ordered Ba$_{0.5}$Sr$_{0.5}$MgSi (space group No. 99), -2.4% uniaxial deformation along [100]; MACE-MPA-0 (machine-learned potential); energy difference ΔE with respect to the unstrained lattice 3.344 meV per atom; longitudinal stress in uniaxial tension (+) or compression (−) -1.617 GPa
FeSi-type AlPt, -2.4% uniaxial deformation along [001]; MEAM (force field); energy difference ΔE with respect to the unstrained lattice 7.916 meV per atom; longitudinal stress in uniaxial tension (+) or compression (−) -7.471 GPa
B20 cobalt monosilicide (space group No. 198), -1.5% (110) biaxial strain; GFN1-xTB (tight binding); energy difference ΔE with respect to the unstrained lattice 4.946 meV per atom; average in-plane normal stress (+ tensile, − compressive) -4.677 GPa
C$_3$H$_5$N$_3$O$_8$ (space group No. 36), -1.5% (001) biaxial strain; r2SCAN+D3(BJ); energy difference ΔE with respect to the unstrained lattice 0.581 meV per atom; average in-plane normal stress (+ tensile, − compressive) -0.569 GPa
NiPt$_2$Pd$_3$Fe$_2$ (space group No. 38), ε = -4.5% along [010], all other strain components zero; SOGGA (remark: doubtful); energy difference ΔE with respect to the unstrained lattice 39.80 meV per atom
lutetium fluoride (LuF$_3$) (space group No. 221), +1.2% uniaxial deformation along [001]; WC; energy difference ΔE with respect to the unstrained lattice 1.809 meV per atom; longitudinal stress in uniaxial tension (+) or compression (−) 2.418 GPa
GaCdPd$_{10}$As$_2$ (space group No. 47), -0.5% (100) biaxial strain; PET-OMAD-S (machine-learned potential); energy difference ΔE with respect to the unstrained lattice 0.444 meV per atom; average in-plane normal stress (+ tensile, − compressive) -0.945 GPa
CdCaBaSb$_2$ (space group No. 36), +3% uniaxial deformation along [100]; DFT (PBEsol); energy difference ΔE with respect to the unstrained lattice 5.503 meV per atom; longitudinal stress in uniaxial tension (+) or compression (−) 1.810 GPa
wurtzite-derived beryllium silicon nitride, -2.4% uniaxial deformation along [010]; r2SCAN meta-GGA; energy difference ΔE with respect to the unstrained lattice 7.317 meV per atom; longitudinal stress in uniaxial tension (+) or compression (−) -11.58 GPa
TaAsP (space group No. 13), -0.8% uniaxial deformation along [010]; PET-MAD-S 1.6 (machine-learned potential); energy difference ΔE with respect to the unstrained lattice 0.531 meV per atom; longitudinal stress in uniaxial tension (+) or compression (−) -1.257 GPa
CuPd$_5$ (space group No. 65), +0.75% (001) biaxial strain; MEAM (force field); energy difference ΔE with respect to the unstrained lattice 0.627 meV per atom; average in-plane normal stress (+ tensile, − compressive) 0.934 GPa
Al$_7$Sb$_5$As$_2$ (space group No. 160), ε$_{biax}$ = +2% in the (0001) plane, all other strains zero; PET-OMAD-S (machine-learned potential); energy difference ΔE with respect to the unstrained lattice 8.607 meV per atom; average in-plane normal stress (+ tensile, − compressive) 2.410 GPa
α-boron trioxide, -1.5% uniaxial deformation along [0001]; DFT (PBEsol); energy difference ΔE with respect to the unstrained lattice 0.625 meV per atom; longitudinal stress in uniaxial tension (+) or compression (−) -0.852 GPa
ordered Sc$_3$Te$_{0.5}$Se$_{0.5}$ (space group No. 38), +2% (001) biaxial strain; r2SCAN meta-GGA; energy difference ΔE with respect to the unstrained lattice 8.589 meV per atom; average in-plane normal stress (+ tensile, − compressive) 2.838 GPa
Ti2Ta5 (space group I4/mmm), -1.2% biaxial strain in the (100) plane; PET-OMAD-S (machine-learned potential); energy difference ΔE with respect to the unstrained lattice 1.689 meV per atom; average in-plane normal stress (+ tensile, − compressive) -1.390 GPa
C$_{10}$H$_{18}$Br$_2$N$_4$S$_2$Sn (space group No. 2), +2.4% uniaxial deformation along [010]; rVV10 (remark: doubtful: the cells may differ in a second way, such as a distortion that only some of them made, so their differences needn't come from the stated change); energy difference ΔE with respect to the unstrained lattice -0.011 meV per atom